Calculated properties

hafnium zirconate (HfZrO4) (Pc), H_i, polar orthorhombic phase, Hf and Zr in alternate (001) planes, charge +1, C1 symmetry, local vibrational mode: the highest of 3, mainly a stretch of O-H / HSE06 at r2SCAN's lattice / harmonic vibrational wavenumber 3643 cm⁻¹
missing O atom with 2 F atoms added, near the boundary of amorphous HfO2 on amorphous InGa3Zn2O8, 0.1 Å into the amorphous HfO2 from interface 2 / r²SCAN (remark: one site in one model; the defect moves or rebonds away from this site; a lower structure may be missing; not checked against measurements) / reaction energy for defect passivation using F2 molecules as source or sink of atoms, Fermi level at the middle of the amorphous InGa3Zn2O8 band gap (exothermic negative) -5.19 eV / ΔE for passivation by 2 HF with H2 released, negative if exothermic, E_F at mid-gap of a-InGa3Zn2O8 0.45 eV